First-principles data

crystal & symmetry & system & functional & result \\
\hline
rhombohedral SiC$_{4}$ & R3m & biaxially strained by -1% in the (0001) plane & PBE & total energy per atom referenced to zero strain 3.756 meV atom⁻¹; average in-plane stress (σ$_{xx}$ + σ$_{yy}$)/2 (tensile > 0) -7.758 GPa \\
trigonal Ge$_{5}$Si & P$\bar{3}$m1 & -3% biaxial strain in (0001), no Poisson relaxation & r²SCAN & total energy per atom referenced to zero strain 28.86 meV atom⁻¹; average in-plane stress (σ$_{xx}$ + σ$_{yy}$)/2 (tensile > 0) -7.128 GPa \\
Mg3Cd5 & P3m1 & -3% uniaxial strain along [1-100] & MACE-MPA-0 (machine-learned potential) & total energy per atom referenced to zero strain 1.429 meV atom⁻¹; uniaxial stress σ (positive in tension) -0.681 GPa \\
chalcopyrite InCuTe$_{2}$ & - & biaxially strained by +0.75% in the (100) plane & PBEsol & total energy per atom referenced to zero strain 0.543 meV atom⁻¹; average in-plane stress (σ$_{xx}$ + σ$_{yy}$)/2 (tensile > 0) 0.412 GPa \\
monoclinic GaInAsP & Cm & biaxially strained by -1% in the (010) plane & WC & total energy per atom referenced to zero strain 2.033 meV atom⁻¹; average in-plane stress (σ$_{xx}$ + σ$_{yy}$)/2 (tensile > 0) -1.352 GPa \\
cuprite Cu$_{2}$O & - & biaxially strained by +1.5% in the (001) plane & rigid-ion Morse (force field) & total energy per atom referenced to zero strain -0.478 meV atom⁻¹; average in-plane stress (σ$_{xx}$ + σ$_{yy}$)/2 (tensile > 0) -0.406 GPa \\
SnGe3O8 & Cmmm & -4.5% uniaxial strain along [001], other dimensions held & rigid-ion Morse (force field) & total energy per atom referenced to zero strain 37.40 meV atom⁻¹; uniaxial stress σ (positive in tension) -27.98 GPa \\
tetragonal RuSrO$_{3}$ & I4/mcm & uniaxial strain ∥ [100]: +1.2% & SevenNet-0 (machine-learned potential) & total energy per atom referenced to zero strain 0.656 meV atom⁻¹; uniaxial stress σ (positive in tension) 1.402 GPa \\
Ga2NAs & R3m & +1.5% uniaxial strain along [1-100] & MACE-MPA-0 (machine-learned potential) & total energy per atom referenced to zero strain 0.878 meV atom⁻¹; uniaxial stress σ (positive in tension) 1.087 GPa \\
orthorhombic Nb$_{3}$Ag$_{2}$S$_{6}$Te & Amm2 & biaxially strained by -1.5% in the (001) plane & PET-OMAD-S (machine-learned potential) & total energy per atom referenced to zero strain 5.252 meV atom⁻¹; average in-plane stress (σ$_{xx}$ + σ$_{yy}$)/2 (tensile > 0) -3.062 GPa \\
trigonal Co$_{8}$Ta$_{3}$Ti & P3m1 & uniaxial strain ∥ [0001]: -1.5% & EAM (force field) & total energy per atom referenced to zero strain 1.964 meV atom⁻¹; uniaxial stress σ (positive in tension) -3.202 GPa \\
rhombohedral V$_{3}$Sb$_{2}$ & R$\bar{3}$m & +2% biaxial strain in (0001), no Poisson relaxation & MACE-MPA-0 (machine-learned potential) & total energy per atom referenced to zero strain 11.19 meV atom⁻¹; average in-plane stress (σ$_{xx}$ + σ$_{yy}$)/2 (tensile > 0) 4.749 GPa \\